Simulation summary

With r²SCAN, we obtain for orthorhombic MgLiVO$_{4}$ in Cmcm (under 5 GPa pressure) a frequency of the lowest Γ-point optical mode (negative values denote imaginary frequencies) of 113.3 cm-1, a mean clamped-ion dielectric constant of 3.466 and a polarization-averaged long-wavelength refractive index of 1.862.
Calculations on rhombohedral VPdS$_{2}$ in R$\bar{3}$m with PET-OMat-S (machine-learned potential) yield a K$_{0}$ of 109 GPa.
With MACE-MPA-0 (machine-learned potential), we obtain for Ni2PdZn3 in P4/mmm a frequency of the lowest Γ-point optical mode (negative values denote imaginary frequencies) of 102.2 cm-1.
Calculations on rhombohedral SrSc$_{2}$HfO$_{6}$ in R3 with HSE06 (remark: without LO-TO splitting) yield a highest Γ-point phonon frequency of 685 cm-1.
Calculations on Sn2Si3 in Cm with PET-OMat-S (machine-learned potential) yield a formation energy from the elements of 0.14 eV/atom.
Calculations on monoclinic Pb$_{2}$CdO$_{2}$I$_{2}$ in C2/m with rVV10 yield a calculated band gap of 2.02 eV.
With PET-OMat-S (machine-learned potential), we obtain for orthorhombic Ag$_{4}$Zn$_{2}$Ga in Cmmm a K$_{0}$ of 76 GPa.
Calculations on IrN2 in P21/c (+1.5% uniaxial strain along [100], other dimensions held) with GAM (remark: doubtful: the gap is so narrow that the bands may be crossed or inverted) yield a calculated band gap of 0.03 eV.
Calculations on Zn4SnSb in P4/mmm with LDA yield an average volume per atom of 20.1 A^3/atom.
With MS-PBEl, we obtain for Au2CuAl in P4/mmm an average volume per atom of 15.0 A^3/atom.
With r²SCAN, we obtain for triclinic WMo$_{2}$ in P$\bar{1}$ (biaxial ε$_{∥}$ = -3%, (010) plane) an average volume per atom of 15.2 A^3/atom.
With LDA, we obtain for trigonal ordered In$_{0.5}$Ga$_{0.5}$As$_{0.75}$Sb$_{0.25}$ in P3m1 a single-crystal elastic constant C44 of 23.92 GPa, a Voigt-Reuss-Hill Poisson ratio ν$_{VRH}$ of 0.291, a hardness (Vickers, empirical estimate) of 4.305 GPa, an aggregate compressional wave velocity V$_{P}$ of 4.142 km s⁻¹, a v$_{t}$ (polycrystal) of 2.248 km s⁻¹ and a θ$_{D}$ from elastic constants of 251.0 K.
Calculations on Cd4Bi2O in I4/mmm with PBEsol yield a formation energy from the elements of -0.14 eV/atom.
With r2SCAN+rVV10, we obtain for Pt4Pd6LiAu in I4/mmm a formation energy from the elements of -0.13 eV/atom.
With WC, we obtain for tetragonal Co$_{2}$NiZnN in P4/mmm a total magnetic moment per atom of 0.37 μB/atom.
With PBEsol, we obtain for hexagonal ordered ZrZnGa$_{0.5}$Al$_{0.5}$ in P$\bar{6}$m2 a (ρλ)_ab of 28.85 10⁻¹⁶ Ω m², a c-axis resistivity scaling figure of merit (ρ$_{0λ}$) of 10.12 10⁻¹⁶ Ω m², a Voigt-Reuss-Hill Poisson ratio ν$_{VRH}$ of 0.212, an aggregate compressional wave velocity V$_{P}$ of 5.910 km s⁻¹, a v$_{t}$ (polycrystal) of 3.572 km s⁻¹ and a θ$_{D}$ from elastic constants of 458.2 K.